Computed values

Crystal; Symmetry; System; Method; Remark; Result
ZrAg5; P4/mmm; -; r2SCAN meta-GGA; doubtful: two programs disagree under PBEsol; optical constant n at 193 nm 0.953
wurtzstannite copper zinc silicon selenide; -; pressurized to 2 GPa; MACE-MPA-0 (machine-learned potential); -; mean atomic volume 21.2 Å3/atom
cubic double perovskite ScPb2TaO6; -; pressurized to 12 GPa; r2SCAN meta-GGA; -; mean atomic volume 12.7 Å3/atom
Pt2Ni3Pb4; P3m1; -; DFT (PBEsol); -; compression modulus 118 GPa
VCrP; P-31m; -; SevenNet-l3i5 (machine-learned potential); doubtful: it relaxed to a cell whose proportions differ from the given one's by over 8%; "stiffness matrix element C11 170.1 GPa; stiffness matrix element C12 153.7 GPa; stiffness matrix element C13 137.0 GPa; stiffness matrix element C33 206.8 GPa; stiffness matrix element C44 23.11 GPa"
C2H3AuClN; P2_1/m; pressurized to 0.5 GPa; rVV10; -; average electron effective mass 1.03 mₑ
In3AsSb2; P-3m1; +1.6% uniaxial strain along [0001]; r2SCAN meta-GGA; -; calculated E_gap 0.00 eV
MgLa2CoCu; P4/mmm; -; PBEsol+DMFT; -; "largest paramagnetic-state d-shell local moment at long times 0.038 μB; max. instantaneous d moment 1.325 μB; mass enhancement m*/m 1.047"
FePt2Zn; P4/mmm; (001) plane strained biaxially by -1.2%; DFT (PBEsol); -; magnetization M 0.85 μB/atom
C5H8F4N2O; C2/c; pressurized to 0.5 GPa; HSE06+BSE; -; "Eb^exc of the direct-exciton ground state 3.135 eV; refractive index at λ = 589 nm from the Bethe–Salpeter equation 1.631"
Ag8Ni; I4/mmm; -; PBEsol+SOC; -; electronic density of states near the Fermi level (within about 0.2 eV) 0.338 states/eV per atom
Ta7In; Cmmm; pressurized to 3 GPa; r2SCAN meta-GGA; -; mean atomic volume 18.2 Å3/atom